Computed values

cubic ZnTe, (001) plane strained biaxially by -3.6%
functional: PBEsol on HSE06 bands with spin–orbit coupling
electron mobility averaged over all directions at room temperature: 1522 cm²/(V s)
average in-plane electron mobility at room temperature (strain plane): 1526 cm²/(V s)
μ_n (300 K, normal to strain plane): 1513 cm²/(V s)
300 K hole mobility μ_p, avg. over crystal directions: 402.8 cm²/(V s)
μ_h (strain-plane average, 300 K): 464.6 cm²/(V s)
300 K hole mobility in the direction normal to the strained plane: 279.2 cm²/(V s)
experimental value: unstrained ZnTe (zinc blende, F-43m): hole mobility 100 cm²/(V s) (approximate); unstrained ZnTe (zincblende, F-43m): electron mobility 340 cm²/(V s) (300 K, intrinsic)